First-principles data

| compound | space group | case | method | remark | result | lab value |
|---|---|---|---|---|---|---|
| TaAgNi2 | I4/mmm, tetragonal | - | HSE06 | - | density of states within about 0.2 eV of the Fermi level 0.502 states/eV per atom; mean Fermi velocity 2.862 10⁵ m/s | - |
| La3ScS4 | Cmmm | on the lattice of La3YS4 | LDA | - | density of states within about 0.2 eV of the Fermi level 0.608 states/eV per atom | - |
| CuIn | P6_3/mmc, hexagonal | - | WC | - | density of states within about 0.2 eV of the Fermi level 0.438 states/eV per atom; mean Fermi velocity 10.25 10⁵ m/s | - |
| VMn2Al | Fm-3m, cubic | - | LDA (VWN) | doubtful | density of states within about 0.2 eV of the Fermi level 0.908 states/eV per atom; mean Fermi velocity 1.746 10⁵ m/s; spin polarisation near the Fermi level -88.92 %; largest spin moment on one atom 1.542 μB | ordered moment 1.5 μB (L21, for Mn, 298 K, neutron powder diffraction) |
| VTaCSe2 | P3m1, trigonal | (11-20)-plane biaxial strain: -0.75% | r2SCAN+SOC | - | density of states within about 0.2 eV of the Fermi level 0.216 states/eV per atom | - |
| BaSrAuZn | R3m | - | vdW-DF3-opt1 | - | density of states within about 0.2 eV of the Fermi level 0.861 states/eV per atom; mean Fermi velocity 3.653 10⁵ m/s | - |
| RuCo2Ag | P3m1, trigonal | - | LDA | - | density of states within about 0.2 eV of the Fermi level 0.990 states/eV per atom; mean Fermi velocity 3.061 10⁵ m/s; spin polarisation near the Fermi level -3.41 %; largest spin moment on one atom 1.639 μB | - |
| Sb2AlNAs2 | P3m1, trigonal | - | r2SCAN | - | density of states within about 0.2 eV of the Fermi level 0.363 states/eV per atom | - |
| CaCu2Al3 | P6/mmm | - | GAM | - | density of states within about 0.2 eV of the Fermi level 0.255 states/eV per atom | - |
| BaCu2AsP | I4mm, tetragonal | with the lattice vectors of BaRh2AsP | rSCAN | - | density of states within about 0.2 eV of the Fermi level 0.511 states/eV per atom | - |
| TiRuSi | I4mm, tetragonal | - | r2SCAN+D3(BJ)-ATM | - | density of states within about 0.2 eV of the Fermi level 0.669 states/eV per atom; mean Fermi velocity 2.619 10⁵ m/s; Drude plasma energy (mean over directions) 3.275 eV; Drude plasma energy (in the basal plane) 3.071 eV; Drude plasma energy (along c) 3.651 eV; resistivity times mean free path, ρλ (mean over directions) 16.20 10⁻¹⁶ Ω m² | - |
| Ta5Rh | P4/mmm, tetragonal | (001)-plane biaxial strain: -1% | LDA | - | density of states within about 0.2 eV of the Fermi level 0.819 states/eV per atom | - |